* amorphous In-Ga oxide (In:Ga = 3:1), random O atom, defect-free: LAK with a full core hole on r²SCAN geometries (remark: such values missed their lab check; a learned potential made the glass) center of gravity of the O K-edge absorption spectrum between 528 and 548 eV (broadened by 1 eV, calibrated against the measured peak of ZnO, highest of 64 sites) 538.91 eV, dispersion (1 s.d.) of oxygen K-edge X-ray absorption centroids across 64 sites 0.25 eV, centroid of the O K-edge X-ray absorption spectrum from 528 to 548 eV, broadened by 1 eV, aligned to the experimental peak of ZnO and averaged over the 12 O sites coordinated by 2 In and 1 Ga 538.39 eV, centroid of the O K-edge X-ray absorption spectrum from 528 to 548 eV, broadened by 1 eV, aligned to the experimental peak of ZnO and averaged over the 6 O sites coordinated by 2 In and 2 Ga 538.48 eV, mean O K-edge centroid energy for O bonded to 3 In (11 sites, 528–548 eV window, 1 eV broadening, calibrated against the experimental ZnO peak) 538.21 eV, centroid of the O K-edge X-ray absorption spectrum from 528 to 548 eV, broadened by 1 eV, aligned to the experimental peak of ZnO and averaged over the 16 O sites coordinated by 3 In and 1 Ga 538.38 eV
* exit-channel complex of the gas-phase RuCl2(CO)3 + SiCl3 → RuCl(CO)3 + SiCl4 abstraction, doublet state: PBE0-D3(BJ)//ωB97X-D3(BJ) (remark: not checked against measurements) relative enthalpy at 298 K (vs. separated reactants) -179.3 kJ/mol
* p(2×2)-O/Pt(111) (0.25 ML, fcc hollow), C atom (in C5H5; bonded to H and 2 C, and to Pt of the surface; one of 3 alike) of the adsorbed product of the step RuCp2 → Ru(C5H5)* + C5H5*, at a coverage of 0.94/nm²: RPBE ΔSCF on r²SCAN+rVV10 geometries (remark: its lab check passed, but had no case like this; the program warned about the relaxation's electronic state; the product may have lower forms) C 1s binding energy (referenced to the Fermi level, calibrated to one measured line) 283.79 eV
* bare Au(111), surface Au atom (bonded to H and 9 Au; 0.1 Å above the adsorbate-free surface's top heavy atom; one of 4 alike) beside the adsorbed product of the step H2 → H* + H* (H2 dissociates at a bond to H), coverage 0.86 per nm²: r²SCAN ΔSCF on r²SCAN+rVV10 geometries (remark: the real surface's full reconstruction is left out; the product may have lower forms) Au 4f7/2 binding energy (referenced to the Fermi level, calibrated to one measured line) 83.73 eV, Au 4f7/2 BE shift from the substrate signal -0.21 eV, initial-state component of the Au 4f7/2 binding energy shift with respect to the substrate line -0.20 eV, Au 4f7/2 final-state shift vs. the substrate line -0.01 eV
* h-BN [P63/mmc], C on B's site next to a vacancy of N, at the measured lattice, charge -1, spin 1/2, about C1 symmetry, nucleus: B with 2 N at 1.44 to 1.54 Å and 1 C at 1.71 Å, 1.71 Å from the atom with the most spin: HSE06 hybrid DFT (remark: this charge is never the stable one; in a test radical the isotropic part was over 25% off the all-electron value) ¹¹B isotropic HFCC -25.2 MHz, dipolar hyperfine coupling T of ¹¹B (A∥ = a_iso + 2T) 2.07 MHz
* a shorted capacitor of wurtzite ZnO (0001) between Mo-ended MoN(0001) electrodes, 8 cation planes thick, NiAs-type MoN strained to fit the film, single domain: PBEsol on r²SCAN+rVV10 geometries (remark: not checked against measurements; an interface reacted; a band edge is near the Fermi level in r2SCAN+rVV10, so carriers may spill into the film) out-of-plane E-field in the film (negative if depolarizing) -1.4 MV/cm
* phosphosilicate glass with one P to eight Si (modelled as Si32P4O74), reaction P=O + HCl → P(Cl)-OH of one molecule with one P=O bond, at one 1.45 Å bond picked for a low transition state and for a low product, with the attacked P bonded to 4 O, and the double bond's O to 1 P: r²SCAN on r²SCAN+rVV10 geometries (remark: the same calculation in r2SCAN+rVV10 missed its lab check on reaction energies; the glass is a bond-switching model) reaction energy ΔE referenced to the isolated molecule and the bare glass, negative if favorable 0.95 eV
* O vacancy near the interface of SiO2 on Si-strained Si0.75Ge0.25(001), 2.0 Å into the amorphous SiO2 from interface 1, total charge 0, reaction: Si-Si + HF → Si-F + H-Si: r²SCAN+rVV10 (remark: one path at one site in one model; may include a change elsewhere in the stack; not checked against measurements) activation energy of the forward reaction 1.07 eV, Ea,rev 2.50 eV, total-energy change from initial to final state -1.44 eV
* (111) superlattice composed of the perovskites SrZrO3 and BaZrO3, 3/1 cation monolayers per period, unstressed, P21 phase, a ≤ b ≤ c in pseudocubic notation: DFT-LDA (remark: not checked against measurements) site-averaged Zr polar displacement δa 0.000 Å, average polar shift of Zr in the b direction 0.005 Å, mean polar off-centring of zirconium along the c axis 0.005 Å
* a-Ga2O3, O atom (bonded to 3 Ga; 2.42 Å from the defect) at an O vacancy (charge +2; the missing O was bonded to 3 Ga; nearest metals Ga at 2.1 Å, Ga at 2.1 Å, Ga at 2.2 Å, Ga at 3.1 Å and Ga at 3.1 Å): HSE06 on r²SCAN geometries (remark: such values missed their lab check; a learned potential made the glass; the sign means little, as η is near 1) ¹⁷O C_Q 5.27 MHz
* reaction Rh(cyclo[CH2CHCHCHCHCH])(MeCp)* → Rh(MeCp)* + cyclo[CH2CHCHCHCHCH]* on Rh(100): harmonic transition-state theory on r²SCAN+rVV10//rev-vdW-DF2 (remark: the same calculation in rev-vdW-DF2 missed its lab check on barriers; a ligand is bound by another atom than usual; an adsorbate's ring lies on the surface, and has nearly left its metal; the barrier may be too low, as DFT didn't follow the whole path) 300 °C reverse rate constant per site at unit coverages, log10(k/s⁻¹) 5.1
* intermediate of the gas-phase ligand exchange Nb((CH3)3CN)(N(CH3)2)3 + SiH2I2 → Nb((CH3)3CN)(N(CH3)2)2I + SiH2IN(CH3)2, spin multiplicity 1, containing both the breaking and the forming bonds: ωB97X-D3(BJ) entropy change from the isolated reactants at 298 K and 1 bar -206.1 J/(mol K), sum of Hirshfeld charges on the atoms of the first reactant 0.20 e